Compound, Symmetry, Functional, DOS(EF) [per eV per atom]
La2RhIr3Si4, P-4m2, r²SCAN, 0.54
NiRh, C2, r²SCAN, 1.04
Sr6PtAg2N, P21/c, r²SCAN, 0.65
DyIrGe, Pnma, r²SCAN, 0.32
Ti6Fe5Ru, Immm, r²SCAN, 0.19
CaY2Mg, P4/mmm, r²SCAN, 0.83
Ca2Rh4PdAs3, P-4m2, r²SCAN, 0.68
AgGa3Sn, P21/m, r²SCAN, 0.40